First-principles data

Crystal; Symmetry; Functional; Remark; Density [g/cm³]
TaNbAl2; P4/mmm; r²SCAN; elastically unstable; 8.19